{"formula": "beta-Si3N4", "sg": "P6_3/m", "case": "Fe_i, charge -2, spin 1, about Cs symmetry, nucleus: Si with 4 N at 1.71 to 1.74 Å, 3.69 Å from the atom with the most spin, mean of 2 alike", "xc": "PBEsol on HSE06 geometries", "remark": "the isotropic part lacks core polarization", "isotropic ²⁹Si hyperfine coupling a [MHz]": 4.12, "axial ²⁹Si hyperfine coupling b (A∥ = a + 2b) [MHz]": -0.42}
{"formula": "diamond cubic Si", "sg": "Fd-3m", "case": "C on Si's site next to interstitial N, charge 0, spin 1/2, about C1 symmetry, nucleus: Si with 4 Si at 2.36 to 2.45 Å, 3.37 Å from the atom with the most spin", "xc": "HSE06", "remark": "the isotropic part lacks core polarization", "isotropic ²⁹Si hyperfine coupling a [MHz]": -71.7, "axial ²⁹Si hyperfine coupling b (A∥ = a + 2b) [MHz]": 2.86}